* Hf_Mo+O_S complex, two substituents on neighbouring sites, in isolated free-standing monolayer 2H-MoS₂: dielectric-dependent range-separated hybrid r2SCAN favored charge state with the Fermi energy at the gap centre -1 e, highest stable charge state 1 e, minimum stable defect charge q_min -2 e